crystal  symmetry  method  remark  highest zone-center phonon frequency [cm-1]
GeS  P3m1  optB86b-vdW  without LO-TO splitting  341